Simulation summary

At the r²SCAN+rVV10 level, a surface Si atom (bonded to 3 Si, and to N of the adsorbate; 0.2 Å below the adsorbate-free surface's top heavy atom) beside intact adsorbed SiMe3(NMe2) on bare Si(100) slab with p(2×2) dimer buckling (θ = 0.85 nm⁻²) shows a d_min(Si–Si) of 2.39 Å, a max. Si-Si bond distance of 2.44 Å and a surface–adsorbate Si–N bond length of 1.98 Å.